Simulation summary

HfVSe2Te2 [P2/m], on the lattice of HfZrSe2Te2 / rVV10 / near-Fermi-level density of states (DOS, window half-width ≈ 0.2 eV): 0.543 states/eV per atom / spin polarization near E_F: 67.37 % / maximum spin magnetic moment on a single atom: 1.507 Bohr magnetons
TiTa2Al4 [I4/mmm] / rev-vdW-DF2 (remark: doubtful: the average over energy may be far from the value at the Fermi level itself, and can even change the other way) / near-Fermi-level density of states (DOS, window half-width ≈ 0.2 eV): 0.410 states/eV per atom
tetragonal intermetallic RuIr2 [I4/mmm] / r2SCAN / near-Fermi-level density of states (DOS, window half-width ≈ 0.2 eV): 0.800 states/eV per atom / average v_F: 6.744 10⁵ m/s / Drude plasma energy ħω_p averaged over directions: 9.237 eV / unscreened plasma energy in the basal plane: 9.669 eV / ω_p ∥ c: 8.307 eV / direction-averaged ρλ: 4.596 10⁻¹⁶ Ω m²
tetragonal AlGaPN [P-4m2] / r2SCAN+D3(BJ) / near-Fermi-level density of states (DOS, window half-width ≈ 0.2 eV): 0.057 states/eV per atom